Simulation summary

At the r2SCAN+U, at the excited state's structure level, Gd(OH)₂Cl in P2₁/m, no. 11 shows a depth of Ce³⁺'s 5d level below the conduction band of 0.52 eV.